{"compound": "GaNbO4", "space_group": "Pmc21", "system": "+2.25% shear strain between [100] and [010]", "method": "PBE", "hole mass (harmonic mean over directions) [m_e]": 3.775}
{"compound": "In5AlP3As3", "space_group": "P3m1", "system": "+1.8% shear deformation between [11-20] and [1-100]", "method": "PBEsol", "remark": "doubtful: the gap is so narrow that the bands may be inverted", "hole mass (harmonic mean over directions) [m_e]": 0.070}
{"compound": "ordered In0.5Sc0.5N", "space_group": "P-4m2", "method": "LAK", "hole mass (harmonic mean over directions) [m_e]": 1.171}
{"compound": "W2MoO9", "space_group": "P-3m1", "system": "+1.6% uniaxial strain parallel to [0001]", "method": "PBE", "remark": "doubtful: the gap is so narrow that the bands may be inverted", "hole mass (harmonic mean over directions) [m_e]": 1.685}
{"compound": "GeSi3", "space_group": "P2/m", "system": "+1% uniaxial strain along [100], other dimensions held", "method": "PBE", "remark": "doubtful: the gap is so narrow that the bands may be inverted", "hole mass (harmonic mean over directions) [m_e]": 0.198}
{"compound": "SiC", "space_group": "P3m1", "experiment": "SiC (6H, P63mc): hole mass 1 m_e", "method": "PBE", "hole mass (harmonic mean over directions) [m_e]": 0.570}
{"compound": "β-Sn3N4", "space_group": "P63/m", "method": "r2SCAN", "remark": "doubtful", "hole mass (harmonic mean over directions) [m_e]": 2.595}
{"compound": "ordered Li0.8Na0.2F", "space_group": "I4/mmm", "system": "+2.25% shear deformation between [001] and [100]", "method": "mBJ", "remark": "doubtful", "hole mass (harmonic mean over directions) [m_e]": 3.362}
{"compound": "Mg2Cd4S3Se3", "space_group": "P3m1", "system": "P = 2 GPa", "method": "PBEsol", "hole mass (harmonic mean over directions) [m_e]": 0.381}
{"compound": "SnGe3Si2N8", "space_group": "Pm", "system": "+4.5% shear strain between [001] and [010]", "method": "PBE+D3", "remark": "doubtful", "hole mass (harmonic mean over directions) [m_e]": 1.399}
{"compound": "ordered In0.5Ga0.5As", "space_group": "P-4m2", "system": "using the InGaP2 cell parameters", "method": "LDA", "hole mass (harmonic mean over directions) [m_e]": 0.087}
{"compound": "W2SSeTe2", "space_group": "P3m1", "system": "P = 2 GPa", "method": "rev-vdW-DF2", "hole mass (harmonic mean over directions) [m_e]": 0.895}
{"compound": "InSc2AlN4", "space_group": "I-4m2", "method": "PBE", "hole mass (harmonic mean over directions) [m_e]": 0.710}
{"compound": "Hf2TeSeS2", "system": "free-standing 2D crystal, isotropic in-plane strain of +1%", "method": "PBEsol", "hole mass (harmonic mean over directions) [m_e]": 0.200, "energy relative to the unstrained cell [meV/atom]": 1.730, "mean in-plane stress, positive in tension [N/m]": 0.814}
{"compound": "Sc2YInO6", "space_group": "R3", "system": "+1.5% biaxial strain in the (0001) plane", "method": "r2SCAN", "remark": "doubtful", "hole mass (harmonic mean over directions) [m_e]": 1.657}
{"compound": "Cr2AlSbSe6", "space_group": "R3", "method": "rSCAN", "hole mass (harmonic mean over directions) [m_e]": 0.961, "largest spin moment on one atom [μB]": 3.095}